DFT (PBEsol) gives Cu substituting for Pt in Mg3Pt2Al (Fd-3m) (1 in 8) a lattice constant a of 11.77 Å, a mean distance from the doped site to its 12 nearest neighbours of 2.789 Å and a change in volume per atom of -0.272 %.